First-principles data

Sc6CoGe2 in P-62m, No. 189 / r2SCAN / magnetic moment 0.20 μB per atom